W2Al in P-3m1, trigonal, (11-20) facet
functional: r2SCAN meta-GGA
remark: on (11−20), next to Al and W
DFT-r2SCAN energy of side-by-side N2 dissociation products: -3.24 eV

MoFe2B4 in Immm, orthorhombic, (1 1 2) facet
functional: r2SCAN meta-GGA
remark: on (112), next to B, Fe and Mo
DFT-r2SCAN energy of side-by-side N2 dissociation products: -0.35 eV